{"compound": "ordered W₀.₅Mo₀.₅", "space_group": "P4/nmm, No. 129", "method": "r²SCAN+SOC", "DOS within ~0.2 eV of EF [states/eV per atom]": 0.485}
{"compound": "Ru₂IrCo₄(11-20) surface", "space_group": "R3m, No. 160", "system": "6.5 Å film", "method": "optPBE-vdW", "DOS within ~0.2 eV of EF [states/eV per atom]": 1.355, "electron spin polarization in an energy window around EF [%]": -21.01, "largest single-site spin moment (m_max) [Bohr magnetons]": 1.708}
{"compound": "InSn₂(001) surface", "space_group": "I4/mmm, No. 139", "system": "7.4 Å film", "method": "r²SCAN", "remark": "doubtful", "DOS within ~0.2 eV of EF [states/eV per atom]": 0.676}
{"compound": "NiAgCu₂(100) surface", "space_group": "I4/mmm, No. 139", "system": "9.3 Å film", "method": "HSE", "DOS within ~0.2 eV of EF [states/eV per atom]": 0.265}
{"compound": "Y₄RuCu₂Zn", "space_group": "R-3m, No. 166", "method": "HSE", "DOS within ~0.2 eV of EF [states/eV per atom]": 0.548}
{"compound": "Co₃CuAl₂(110) surface", "space_group": "P4mm, No. 99", "system": "5.9 Å film", "method": "GGA-PBEsol", "DOS within ~0.2 eV of EF [states/eV per atom]": 1.057, "electron spin polarization in an energy window around EF [%]": -56.31, "largest single-site spin moment (m_max) [Bohr magnetons]": 1.430}
{"compound": "RuIr2Co", "space_group": "I4/mmm", "system": "(100) surface, 3.7 Å film", "method": "GGA-PBEsol", "DOS within ~0.2 eV of EF [states/eV per atom]": 1.841}
{"compound": "Co₂ZnSn₄(10-11) surface", "space_group": "R-3m, No. 166", "system": "10.8 Å film", "method": "HISS", "DOS within ~0.2 eV of EF [states/eV per atom]": 0.362}
{"compound": "Ca₃Sn(0001) surface", "space_group": "P6₃/mmc, No. 194", "system": "5.6 Å film", "method": "r²SCAN+D3(BJ)", "DOS within ~0.2 eV of EF [states/eV per atom]": 1.208}
{"compound": "HfPtNiIn(110) surface", "space_group": "F-43m, No. 216", "system": "9.0 Å film", "method": "HSE", "DOS within ~0.2 eV of EF [states/eV per atom]": 0.460}
{"compound": "SrPdSi₃", "space_group": "I4mm, No. 107", "method": "HSE", "DOS within ~0.2 eV of EF [states/eV per atom]": 0.290}
{"compound": "YScPd₂Ga₂(11-20) surface", "space_group": "P-3m1, No. 164", "system": "8.8 Å film", "method": "DFT-LDA", "DOS within ~0.2 eV of EF [states/eV per atom]": 0.870}
{"compound": "FeIr₂Pt(100) surface", "space_group": "I-4m2, No. 119", "system": "5.7 Å film", "method": "GGA-PBEsol", "DOS within ~0.2 eV of EF [states/eV per atom]": 1.368, "electron spin polarization in an energy window around EF [%]": -6.44, "largest single-site spin moment (m_max) [Bohr magnetons]": 3.076}
{"compound": "HfTiMo₂N₄(010) surface", "space_group": "C2/m, No. 12", "system": "5.8 Å film", "method": "HISS", "DOS within ~0.2 eV of EF [states/eV per atom]": 0.232}
{"compound": "Sc₂PBi(11-20) surface", "space_group": "R-3m, No. 166", "system": "5.7 Å film", "method": "GGA-PBEsol", "DOS within ~0.2 eV of EF [states/eV per atom]": 0.858}
{"compound": "Ir₃Rh", "space_group": "I4/mmm, No. 139", "method": "BLYP", "DOS within ~0.2 eV of EF [states/eV per atom]": 1.029}
{"compound": "IrNi₂Sb₆(11-20) surface", "space_group": "P-31m, No. 162", "system": "9.9 Å film", "method": "GGA-PBEsol", "remark": "doubtful", "DOS within ~0.2 eV of EF [states/eV per atom]": 0.526}
{"compound": "Zr₂Se(11-20) surface", "space_group": "P6₃/mmc, No. 194", "system": "5.2 Å film", "method": "GGA-PBEsol", "DOS within ~0.2 eV of EF [states/eV per atom]": 1.200}
{"compound": "ordered Ba₀.₅Sr₁.₅Zn(110) surface", "space_group": "P4mm, No. 99", "system": "8.3 Å film", "method": "GGA-PBEsol", "remark": "doubtful", "DOS within ~0.2 eV of EF [states/eV per atom]": 1.024}
{"compound": "D019 TiCo₃", "method": "GGA-PBEsol", "remark": "doubtful", "DOS within ~0.2 eV of EF [states/eV per atom]": 1.378, "electron spin polarization in an energy window around EF [%]": -55.50}
{"compound": "LaNbMnGe₂", "space_group": "I-4m2, No. 119", "method": "HSE", "DOS within ~0.2 eV of EF [states/eV per atom]": 0.290, "electron spin polarization in an energy window around EF [%]": -37.91, "largest single-site spin moment (m_max) [Bohr magnetons]": 4.025}
{"compound": "Pd3AuCu", "space_group": "C2/c", "system": "(001) surface, 8.9 Å film", "method": "LDA (VWN)", "DOS within ~0.2 eV of EF [states/eV per atom]": 1.256}
{"compound": "Sc₃Ru₂Pt(101) surface", "space_group": "P4/mmm, No. 123", "system": "12.2 Å film", "method": "r²SCAN+SOC", "DOS within ~0.2 eV of EF [states/eV per atom]": 0.460}
{"compound": "La4YAu5", "space_group": "P4/mmm", "system": "(101) surface, 14.4 Å film", "method": "WC", "DOS within ~0.2 eV of EF [states/eV per atom]": 0.863}